Al₃Rh₂Nb (No. 123), Zn-on-Al substitution (8-fold site), 1 out of 12 by HSE06 → energy of substitution 1.04 eV
Ge₇C (No. 25), Al-on-Ge substitution (site 1 of 5), 1 out of 56 by PBEsol → energy of substitution 0.23 eV
AlInMgSe₄ (No. 82), Si-on-Al substitution, 1 out of 8 by r²SCAN → energy of substitution 2.90 eV
Mo₂W₂S₇Te (No. 6), Bi-on-Mo substitution (next to 5 S and 1 Te), 1 out of 4 by SevenNet-l3i5+D3(BJ) (machine-learned potential) → energy of substitution 4.23 eV
V6IrNi (Pm-3), Cu substituting for Ir, 1 in 4 by r²SCAN → energy of substitution 2.48 eV
4H-SiC (No. 186), Mn-on-Si substitution (site 2 of 2), 1 out of 16 by r²SCAN → energy of substitution 2.82 eV
ZnPd₅Se (No. 123), S-on-Se substitution, 1 out of 4 by HSE06 → energy of substitution 0.14 eV
Co23B6 (Fm-3m), Sb substituting for Co (next to 3 B), 1 in 23 by r2SCAN+rVV10 (remark: doubtful: it includes the strain energy of another functional's geometry) → energy of substitution 2.58 eV
Y3ScAl4 (P4/mmm), Sn substituting for Al (8-fold site), 1 in 16 by MACE-MPA-0 (machine-learned potential) → energy of substitution -0.22 eV
CuTi2Sb3 (P-4m2), Sn substituting for Sb (5-fold site), 1 in 12 by PBEsol → energy of substitution 0.58 eV
Zn₂La₂AsSbO₂ (No. 99), Cd-on-Zn substitution, 1 out of 8 by r2SCAN+rVV10+SOC (remark: doubtful: it includes the strain energy of another functional's geometry) → energy of substitution 0.29 eV
L21 AlCo₂Ti, Re-on-Al substitution, 1 out of 8 by PBEsol → energy of substitution 2.51 eV